Au2 Ga1 Zn4 (space group C2/m, #12)
functional: DFT (r2SCAN)
bare Drude plasma energy: 6.67 eV
lowest principal unscreened plasma frequency: 6.04 eV
first (lowest) plasmon energy: 11.93 eV
plasmonic FOM (−Re ε/Im ε) at 633 nm: 0.43
solar energy absorption of an opaque layer: 27 %
fraction of daylight transmitted by a 10-nm-thick film: 14 %

Ru2RhAl3 (space group P4/mmm)
functional: DFT (r2SCAN)
bare Drude plasma energy: 6.45 eV
lowest principal unscreened plasma frequency: 5.87 eV
first (lowest) plasmon energy: 20.89 eV
plasmonic FOM (−Re ε/Im ε) at 633 nm: 0.16
solar energy absorption of an opaque layer: 39 %
fraction of daylight transmitted by a 10-nm-thick film: 45 %

Ga1 Hf4 Sb1 (space group P4/mcc, #124)
functional: DFT (r2SCAN)
bare Drude plasma energy: 3.27 eV
lowest principal unscreened plasma frequency: 2.45 eV
first (lowest) plasmon energy: 16.47 eV
solar energy absorption of an opaque layer: 47 %
fraction of daylight transmitted by a 10-nm-thick film: 26 %
width of the energy range where the principal components of Re ε differ in sign: 0.00 eV

Au3 In3 Sr1 (space group Pmmn, #59)
functional: DFT (r2SCAN)
bare Drude plasma energy: 4.77 eV
lowest principal unscreened plasma frequency: 4.26 eV
first (lowest) plasmon energy: 10.98 eV
plasmonic FOM (−Re ε/Im ε) at 633 nm: 0.92
solar energy absorption of an opaque layer: 30 %
fraction of daylight transmitted by a 10-nm-thick film: 29 %

Ca1 La3 Se6 Y2 (space group C2/m, #12)
functional: r2SCAN+rVV10
bare Drude plasma energy: 4.04 eV
lowest principal unscreened plasma frequency: 3.81 eV
first (lowest) plasmon energy: 11.46 eV
plasmonic FOM (−Re ε/Im ε) at 633 nm: 0.31
solar energy absorption of an opaque layer: 44 %
fraction of daylight transmitted by a 10-nm-thick film: 73 %

In2GaBi2 (space group Ibam)
functional: r2SCAN+rVV10
bare Drude plasma energy: 6.56 eV
lowest principal unscreened plasma frequency: 5.24 eV
first (lowest) plasmon energy: 12.23 eV
plasmonic FOM (−Re ε/Im ε) at 633 nm: 1.2
solar energy absorption of an opaque layer: 17 %
fraction of daylight transmitted by a 10-nm-thick film: 11 %

Ho1 Mn12 (space group I-4m2, #119)
functional: DFT (r2SCAN)
bare Drude plasma energy: 1.24 eV
lowest principal unscreened plasma frequency: 0.86 eV
first (lowest) plasmon energy: 13.35 eV
solar energy absorption of an opaque layer: 47 %
fraction of daylight transmitted by a 10-nm-thick film: 28 %
width of the energy range where the principal components of Re ε differ in sign: 0.00 eV

C1 N1 O2 Sc4 (space group I4/mmm, #139)
functional: DFT (r2SCAN)
bare Drude plasma energy: 4.27 eV
first (lowest) plasmon energy: 13.30 eV
solar energy absorption of an opaque layer: 60 %
fraction of daylight transmitted by a 10-nm-thick film: 59 %
width of the energy range where the principal components of Re ε differ in sign: 0.00 eV
mean ε2 over 800–2500 nm (interband only, no Drude term): 4.0